clean Co(0001), surface Co atom (bonded to 9 Co, and to C of the adsorbate; 0.1 Å above the adsorbate-free surface's top heavy atom; one of 2 alike) beside intact adsorbed aniline, surface coverage 1.19 nm⁻² / RPBE ΔSCF on r2SCAN+rVV10 geometries (remark: its lab check passed, but had no case like this; its calibration, in a metal, may not carry over; about the mean of a spin-split line) / core-level Co 2p3/2 binding energy (from the Fermi level, calibrated to one measured line) 778.17 eV